DFT results

Formula; Symmetry; Case; Theory; Remark; Result; observed
Zn3S2Se; I-4m2, No. 119; -; PET-MAD-S 1.6 (machine-learned potential); -; "lattice thermal conductivity (κxx + κyy + κzz)/3 at room temperature 18.39 W/(m·K); basal-plane (⊥ c) lattice thermal conductivity at room temperature 19.86 W/(m·K); average κL at room temperature (isotopically pure) 19.44 W/(m·K)"; -
PbSb2O6; P-31m; +2% biaxial strain in the (0001) plane; PET-MAD-S 1.6 (machine-learned potential); -; "lattice thermal conductivity (κxx + κyy + κzz)/3 at room temperature 4.573 W/(m·K); basal-plane (⊥ c) lattice thermal conductivity at room temperature 5.894 W/(m·K); lattice thermal conductivity parallel to c (300 K) 1.932 W/(m·K); average κL at room temperature (isotopically pure) 4.596 W/(m·K)"; -
Ga3NP2; I-4m2, No. 119; -; PET-OMat-S (machine-learned potential); -; "lattice thermal conductivity (κxx + κyy + κzz)/3 at room temperature 27.46 W/(m·K); basal-plane (⊥ c) lattice thermal conductivity at room temperature 29.02 W/(m·K); average κL at room temperature (isotopically pure) 28.21 W/(m·K)"; -
wurtzite aluminum nitride; P63mc, No. 186; (0001) in-plane biaxial strain of +2%; PET-MAD-S 1.6+D3(BJ) (machine-learned potential); -; "lattice thermal conductivity (κxx + κyy + κzz)/3 at room temperature 247.6 W/(m·K); basal-plane (⊥ c) lattice thermal conductivity at room temperature 246.6 W/(m·K); lattice thermal conductivity parallel to c (300 K) 249.5 W/(m·K); average κL at room temperature (isotopically pure) 247.8 W/(m·K)"; "unstrained AlN (P63mc): thermal conductivity 260 W/(m K) (ceramic, >99.8% purity), thermal conductivity 180 W/(m K) (substrate ceramic); unstrained AlN (wurtzite, P63mc): thermal conductivity 2.5 W/(cm K) (single crystal, 300 K)"
boron nitride; P-6m2, No. 187; -; rev-vdW-DF2; doubtful; "lattice thermal conductivity (κxx + κyy + κzz)/3 at room temperature 247.9 W/(m·K); basal-plane (⊥ c) lattice thermal conductivity at room temperature 368.9 W/(m·K); average κL at room temperature (isotopically pure) 303.1 W/(m·K)"; "BN (cubic, F-43m): thermal conductivity 6 W/(cm K) (300 K); BN (hexagonal): thermal conductivity 3.9 W/(cm K) (polycrystal, in the basal plane, 298 K, compression-annealed pyrolytic, 2.18 g/cm3, 2 deg mosaic spread, steady-state heat flow)"
zinc-blende ZnSe; F-43m; at 1.5 GPa; PET-OMat-S (machine-learned potential); -; "lattice thermal conductivity (κxx + κyy + κzz)/3 at room temperature 18.12 W/(m·K); average κL at room temperature (isotopically pure) 19.07 W/(m·K)"; ZnSe (sphalerite, F-43m) at ambient pressure: thermal conductivity 19 W/(m K)
Si2N2O; Cmc21; +1% uniaxial strain along [010]; PET-OMat-S (machine-learned potential); -; "lattice thermal conductivity (κxx + κyy + κzz)/3 at room temperature 68.63 W/(m·K); average κL at room temperature (isotopically pure) 69.67 W/(m·K)"; -
zinc-blende beryllium oxide; -; -; PBEsol; -; "lattice thermal conductivity (κxx + κyy + κzz)/3 at room temperature 427.9 W/(m·K); average κL at room temperature (isotopically pure) 439.0 W/(m·K)"; BeO (P63mc): thermal conductivity 2.5 W/(cm K) (approximate)
ScAlN2; P-4m2, No. 115; -; PET-OMAD-S (machine-learned potential); -; "lattice thermal conductivity (κxx + κyy + κzz)/3 at room temperature 94.92 W/(m·K); basal-plane (⊥ c) lattice thermal conductivity at room temperature 109.2 W/(m·K); lattice thermal conductivity parallel to c (300 K) 66.32 W/(m·K); average κL at room temperature (isotopically pure) 95.00 W/(m·K)"; -
Ga2AlPAs2; I-4m2, No. 119; -; PET-OMat-S (machine-learned potential); doubtful; "lattice thermal conductivity (κxx + κyy + κzz)/3 at room temperature 33.68 W/(m·K); basal-plane (⊥ c) lattice thermal conductivity at room temperature 37.94 W/(m·K); average κL at room temperature (isotopically pure) 34.36 W/(m·K)"; -
zinc-blende cadmium selenide; F-43m, No. 216; -; PET-MAD-S 1.6+D3(BJ) (machine-learned potential); -; "lattice thermal conductivity (κxx + κyy + κzz)/3 at room temperature 8.696 W/(m·K); average κL at room temperature (isotopically pure) 9.002 W/(m·K)"; CdSe (P63mc): thermal conductivity 9 W/(m K) (300 K, approximate)
cubic boron arsenide; F-43m, No. 216; (001) in-plane biaxial strain of -1.5%; PET-OMat-S+D3(BJ) (machine-learned potential); -; "lattice thermal conductivity (κxx + κyy + κzz)/3 at room temperature 1097 W/(m·K); basal-plane (⊥ c) lattice thermal conductivity at room temperature 1092 W/(m·K); lattice thermal conductivity parallel to c (300 K) 1108 W/(m·K); average κL at room temperature (isotopically pure) 1232 W/(m·K)"; "unstrained BAs (F-43m): thermal conductivity 1000 W/(m K); unstrained BAs (zincblende, F-43m): thermal conductivity 1180 W/(m K) (single crystal, 298 K, isotopically pure 11B, highest of many spots, time-domain thermoreflectance), thermal conductivity 1300 W/(m K) (single crystal, 298 K, nearly defect-free)"